BeAg2SnSe4 (I-42m); r2SCAN; formation energy per atom -0.42 eV/atom
Cd4HgSTe4 (R3m); MN15-L; calculated band gap 0.30 eV